- aqueous cleavage of the Ge-O bond of GeH2(GeH3)-OH (a cluster model of germanium) by F⁻, 1 M etchant, 3 more waters treated explicitly, associative channel, distinct from the lowest-lying path found: PBE0-D3(BJ)/SMD//B3LYP-D4 (remark: this method missed its lab check; rough, as a constrained structure stands in for a saddle) Gibbs energy barrier at 25 °C (largest rise from the reactants or any minimum reached first) 84.8 kJ/mol
- non-crystalline HfO2 with 6.7 F atoms per square nanometre, etch step *HfF4 + *O + HF(g) + H2O(g) → *HfF4-F + *O-H + H2O(g) (HF splitting its H-F bond over HfF4 and O, with H2O as the proton's relay), reactant-state bonds at one Hf centre: r(Hf–O) = 1.96/2.03/2.03 Å, r(Hf–F) = 2.16/2.18/2.25/2.43 Å, cell area = 1.19 nm²: HSE06-D3(BJ)//r2SCAN+rVV10 (remark: not checked against measurements; a barrierless path may exist; a higher saddle may lie on the way; one patch of a glass that a learned potential made; one site of one small amorphous model; other bonds change too; the product isn't quite the equation's; the saddle covers only a later part of the step; the saddle covers only part of the step; the surface is metastable, as it has a lower form) reverse barrier (from the adsorbed products) 0.36 eV
- Sc3OsC4 [Immm, #71], r2SCAN-optimized geometry with lattice parameters a < b < c: HSE06 ballistic conductance per area (across the (111) plane) 0.429 ×10¹⁵ S/m²
- niobium metal (Nb) [Im-3m, #229], at the r2SCAN equilibrium geometry: HSE06 + Boltzmann transport with a constant mean free path (remark: not checked against measurements) transverse orbital magnetoresistance Δρ/ρ (averaged over three axes, with field times mean free path at 100 T nm) 0.17 %, transverse orbital magnetoresistance Δρ/ρ (averaged over three axes, with field times mean free path at 1000 T nm) 8.9 %, longitudinal orbital magnetoresistance Δρ/ρ (averaged over three axes, with field times mean free path at 100 T nm) 0.077 %, longitudinal orbital magnetoresistance Δρ/ρ (averaged over three axes, with field times mean free path at 1000 T nm) 2.7 %
- an isolated pair of neutral Sb and Re atoms, lowest electronic state found: scalar-relativistic r2SCAN highest occupied orbital energy (1.5 Å apart) -4.82 eV, highest occupied orbital energy (1.6 Å apart) -4.50 eV, highest occupied orbital energy (1.8 Å apart) -5.36 eV, highest occupied orbital energy (2 Å apart) -4.42 eV, highest occupied orbital energy (2.2 Å apart) -4.36 eV, highest occupied orbital energy (2.4 Å apart) -4.08 eV
- Ru monomer on W(110) with a quarter of the first-layer atoms replaced by Pd: r2SCAN+rVV10 (remark: a lower site may have been missed; the added element's arrangement is assumed) distance to the nearest W atom (at the easiest hop's saddle) 2.22 Å, height above the clean surface's outermost atom (at the easiest hop's saddle) 1.77 Å, Bader charge (at the easiest hop's saddle) -0.34 e, magnitude of its Hirshfeld spin moment (at the easiest hop's saddle) 0.00 μB
- gas-phase oxidative addition IrCp(CO) + H2 → IrH2Cp(CO): PBE0-D3(BJ)//ωB97X-D3(BJ) (remark: the same calculation in ωB97M-V missed its lab check on transition metals' reaction enthalpies; strong spin-orbit coupling is left out) reaction enthalpy at 298 K -247.8 kJ/mol
- amorphous InGaZnO4, Ga atom (bonded to 4 O; 3.32 Å from the defect) at an O vacancy (charge 0; the missing O was bonded to 1 In and 3 Zn; nearest metals Zn at 1.6 Å, Zn at 1.8 Å, In at 1.9 Å, Zn at 2.5 Å and Ga at 3.3 Å): r2SCAN (remark: not checked against measurements; a learned potential made the glass; with the core hole its sign may differ) initial-state Ga 1s binding-energy shift (relative to its element's mean in the defect-free film) -0.35 eV, initial-state Ga 1s binding-energy shift (relative to the same atom without the defect) 0.01 eV
- homogeneous gas reaction in which RhCl(CO)2 and AlH3 swap ligands to yield RhH(CO)2 and AlH2Cl: transition-state theory with Eckart tunneling on CCSD(T)//ωB97X-D3(BJ) (remark: not checked against measurements; in ωB97M-V at 300 °C it's limited by collisions, so only an upper bound; overstated, as the saddle lies below the reactants; the pair may be trapped as a complex; its basis overbinds saddles with such heavy atoms, so the barrier is probably too low) log10 of the rate constant in cm³ molecule⁻¹ s⁻¹ (100 °C, high-pressure limit) -9.4, log10 of the rate constant in cm³ molecule⁻¹ s⁻¹ (200 °C, high-pressure limit) -9.3, log10 of the rate constant in cm³ molecule⁻¹ s⁻¹ (300 °C, high-pressure limit) -9.3, log10 of the rate constant in cm³ molecule⁻¹ s⁻¹ (400 °C, high-pressure limit) -9.2
- gas-phase electron-impact dissociative ionization e + CBr2I2 → CBrI2⁺ + Br + 2e: r2SCAN-D4//ωB97X-D3(BJ) thermochemical threshold energy at 0 K 9.56 eV
- gas-phase dipolar dissociation e⁻ + ZrCl4(NH3) → ZrCl4⁻ + NH3⁺ + e⁻: PBE0-D3(BJ)//ωB97X-D3(BJ) (remark: not checked against measurements) thermochemical threshold energy at 0 K 9.36 eV
- gas-phase dissociative electron attachment e⁻ + ZnMe(NHtBu) → ZnMe + NHtBu⁻: ωB97M-V//ωB97X-D3(BJ) (remark: not checked against measurements) thermochemical threshold energy at 0 K 2.64 eV
- ordered Hf0.5Zr0.5O2 [Pc, #7], (F_O–Mg_Hf) defect complex, ordered phase of the alloy, minimum-energy defect configuration at each q: DD-r2SCAN (remark: not checked against measurements) relaxation volume (charge -1, Fermi level at the valence band top) 0.7 Å³, relaxation volume (charge -1, Fermi level at the conduction band bottom) -1.5 Å³, slope of the formation energy with tensile biaxial strain in the (001) plane (charge -1, Fermi level at the valence band top) 22 meV/%, slope of the formation energy with tensile strain under uniaxial stress along [100] (charge -1, Fermi level at the valence band top) 23 meV/%
- gas-phase reaction SiH3(OSiMe3) → SiH3 + OSiMe3: a collision-limit estimate on CCSD(T)//PBE0-D3(BJ) (remark: not checked against measurements) log10 of an upper bound on the high-pressure rate constant in s⁻¹ (200 °C) -41.1, log10 of an upper bound on the high-pressure rate constant in s⁻¹ (300 °C) -30.7, log10 of an upper bound on the high-pressure rate constant in s⁻¹ (400 °C) -23.3
- Si(100)-(2×1) passivated with one Cl per dimer atom (two per dimer), etch step (*Ge)2SiCl2 + Cl2(g) → (*Ge)SiCl3 + *GeCl (Cl2 breaking the Si-Ge back bond; once the site has reacted with 1 Cl2; Ge in place of three of the site's Si neighbours), surface unit cell of 1.18 nm²: rev-vdW-DF2//r2SCAN+rVV10 (remark: r2SCAN+rVV10 missed its lab check on barriers; a lower path may exist; includes the strain of a crowded layer) activation barrier (from the adsorbed state) 0.57 eV, transition-state energy (relative to the separated reactants) 0.37 eV, reverse barrier 2.67 eV, overall barrier (largest rise from any state to a later one) 0.57 eV
- La2Rh2Cd [P4/mbm], r2SCAN structure: HSE06 + Boltzmann transport with a constant relaxation time (remark: the same calculation in r2SCAN missed its lab check on Hall coefficients for a constant mean free path) ordinary weak-field Hall coefficient at 295 K (negative if electron-like) (field along a) -2.89 ×10⁻¹⁰ m³/C, ordinary weak-field Hall coefficient at 295 K (negative if electron-like) (field along c) -11.4 ×10⁻¹⁰ m³/C, ordinary weak-field Hall coefficient at 295 K (negative if electron-like) (averaged over directions) -5.74 ×10⁻¹⁰ m³/C
- scission of surface-bound Mo(CH2CHCH2)(CO) into surface-bound Mo(CO) and CH2CHCH2 on Mo(111): rev-vdW-DF2 (remark: the saddle has no imaginary mode on a rigid slab; DFT didn't follow the whole path) Mo-C distance in the transition state (breaking bond) 3.42 Å, net Bader charge on the adsorbate in the transition state -1.75 e, zero-point correction to the forward barrier -0.06 eV
- bare α-Al2O3(0001), recoil ejection of O from the surface, kick 25° from the outward normal at a random open azimuth to the O atom, which has 3 O-Al bonds to the surface and lies 0.14 Å below the highest atom, 1.37 nm² cell at 0 K, one trajectory after a recoil of 14.09 eV: r2SCAN molecular dynamics rise of the O (at 4.92 fs) 0.57 Å, rise of the O (at 9.47 fs) 1.06 Å, rise of the O (at 14.58 fs) 1.54 Å, rise of the O (at 20.47 fs) 2.02 Å, rise of the O (at 28.18 fs) 2.57 Å, rise of the O (at 35.47 fs) 3.03 Å
- the aqueous cleavage of the Si-B bond of SiH2(OH)-BH3⁻ (a cluster model of boron-doped silicon) by F⁻, 3 further explicit waters, etchant at 1 mol/L, direct path with no adduct: PBE0-D3(BJ)/SMD//B3LYP-D4 (remark: this method missed its lab check; the change with temperature is unreliable; continuum solvation is poor at so high a charge) log10 of the Eyring rate per bond in s⁻¹ (80 °C, 1 mol/L of etchant) -10.6
- amorphous SiO2 with 4.1×10¹⁴ OH/cm², full inhibitor layer of HCOOH (bound by HCOOH + OH* → CHO2* + H2O), A = 1.45 nm², θ = 4.1 molecules nm⁻²: optB88-vdW//r2SCAN+rVV10 (remark: r2SCAN+rVV10 missed its lab check on layers' densities and losses; one patch of a glass that a learned potential made; the full layer is unfavourable at 200 °C and 100 Pa; the slab has a lower form) mean reaction energy per molecule 0.22 eV, reaction energy of putting back the most weakly held molecule 0.34 eV
- single Bi atom on freestanding graphene containing a V6 pore (one missing hexagon): r2SCAN+rVV10 (remark: not checked against measurements; the top is a crossing of two electronic states; assumes that the spin changes freely; leaving the opening costs more) barrier to pass through the sheet from where it lands 0.18 eV
- CaF2 (111), reaction Ca* + 2 F* + 2 SiCl4(g) → Ca vacancy + CaCl2(g) + 2 SiFCl3(g) at a top Ca atom (originally bonded to 7 F), surface unit cell of 1.52 nm²: HSE06-D3(BJ)//r2SCAN+rVV10 (remark: r2SCAN+rVV10 missed its lab check on which materials etch) overall reaction energy per atom removed 5.00 eV
- a-InZnO (In:Zn = 1:1), Zn atom (bonded to 4 O at 1.92 to 2.12 Å), pristine, quenched model 4: r2SCAN with semicore states (remark: such values missed their lab check; a learned potential made the glass) quadrupole coupling C_Q of ⁶⁷Zn 23.8 MHz
- N_O defect in a-In-Ga-Zn-O with a cation ratio of In:Ga:Zn = 3:1:2, charge 0, with N bonded to Ga at 1.88 Å, Zn at 1.98 Å, In at 2.11 Å, Zn at 2.15 Å: r2SCAN (remark: a learned potential made the glass) Bader charge of that N -1.23 e
- elemental silver (Ag) [Fm-3m, #225], hop of a single Mo impurity into an adjacent Ag vacancy, jump vector (0, 0.5, 0.5) in fractional coordinates, jump length 2.9 Å: PBEsol (remark: not checked against measurements; sensitive to the k-points; not relaxed in its magnetic state) energy barrier 0.92 eV
- H interstitial in 3:2:1 (In:Ga:Zn) amorphous In-Ga-Zn oxide, 174-atom model no. 8: HSE06 (remark: a learned potential made the glass; not checked against measurements; the RPA puts such levels lower in energy) transition level below conduction band (+1/-1, between each charge's most stable site, counting only the hydride at -1) -0.71 eV, transition level below conduction band (+1/-1, between each charge's most stable site) -0.50 eV
- reaction Al(CH3CH(CH2)CH3)(EtCp)* → Al(EtCp)* + CH3CH(CH2)CH3* on Al/Ni-terminated NiAl(110): r2SCAN+rVV10//rev-vdW-DF2 (remark: this method puts whole depositions too far uphill) reaction energy (each species adsorbed separately) -0.28 eV
- adsorbate-free Cu (111) facet, Ge atom (in Ge2H5; bonded to 2 H and Ge, and to 3 Cu of the surface) of reacted Ge2H6 (split into Ge2H5 (on Cu) and H (on Cu)), coverage 1.14 × 10¹⁴ cm⁻²: PBEsol ΔSCF on r2SCAN+rVV10 geometries (remark: its lab check passed, but had no case like this; a 3p hole stands in for the 3d one; other products may be lower) core-level Ge 3d5/2 binding energy (from the Fermi level, calibrated to one measured line) 29.39 eV
- gaseous Hf(tBu)(OMe)3⁺, doublet, cation of: (tert-butyl)trimethoxohafnium: ωB97X-D3(BJ) Hirshfeld charge on the Hf atom 0.88 e, Hirshfeld charge on the tert-butyl ligand 0.49 e, Hirshfeld charge on each methoxo ligand -0.12 e, Hirshfeld spin population on the Hf atom 0.16, Hirshfeld spin population on the tert-butyl ligand 0.83, Hirshfeld spin population on each methoxo ligand 0.01
- RP-phase Sr3Zr2O7, (001) film at 0% biaxial strain, space group Cmc21, the ideal Ruddlesden-Popper cell's axes a ≤ b, single domain at 0 K and fixed strain: r2SCAN+rVV10 with PBEsol's Born charges and ε∞ (remark: not checked against measurements) permittivity between fields of ±1 MV/cm (normal to the film) 18.2, polarization induced by 1 MV/cm (normal to the film) 1.52 μC/cm², energy density stored at 1 MV/cm (normal to the film) 0.76 J/cm³
- loss of the last ligand from Al(N(CH3)3)* to form Al* and N(CH3)3* on Ni(111): harmonic transition-state theory on r2SCAN+rVV10//rev-vdW-DF2 (remark: the same calculation in rev-vdW-DF2 missed its lab check on barriers) log10 of the forward rate constant in s⁻¹ (200 °C) 2.9, log10 of the forward rate constant in s⁻¹ (300 °C) 4.7, log10 of the forward rate constant in s⁻¹ (400 °C) 6.0, log10 of the backward rate constant in s⁻¹ (300 °C, per site at unit coverages) 7.5
- interstitial H in a stack of amorphous Al2O3 between Mo(110) electrodes, 5.9 Å from the electrode's outer plane at interface 1, in the amorphous Al2O3, 8.9×10¹³ per cm²: LAK (remark: one site in one model) charge state at the electrode's Fermi level 1 e, number of Bader electrons that the electrode gains from the defect 0.30, Bader charge of the H atom 0.59 e